With DFT-r2SCAN, we obtain for Cu4TaO4 (R-3m) a D_calc of 8.10 g cm⁻³, a decomposition energy (negative if stable) of 314 meV atom⁻¹, an atomisation energy per atom of 5.02 eV/atom and a DOS(E_F) of 0.33 per eV per atom.